{"compound": "Hf3Zr2N5", "space_group": "Immm", "system": "(010) surface, 9.0 Å film", "method": "GGA-PBEsol", "electron work function [eV]": 2.20}
{"compound": "monoclinic ordered ReS1.5Se0.5", "space_group": "Pm, #6", "system": "Cl_Se center, 1 out of 4", "method": "LDA", "electronic DOS in a window of about ±0.4 eV centered on the Fermi energy [states/eV per atom]": 0.341}
{"compound": "rhombohedral PbBr2", "space_group": "R-3m, #166", "system": "sheet, 3-layer slab", "method": "GGA-PBE", "EA [eV]": 4.47}
{"compound": "Sr3LaSi8", "space_group": "R32", "system": "Ga substituting for Si (site 1 of 2), 1 in 16", "method": "r²SCAN", "length of lattice vector a [Å]": 9.249, "c [Å]": 11.30, "mean distance between the dopant and its 3 nearest neighbours [Å]": 2.447, "change in cell volume per atom [%]": 0.568}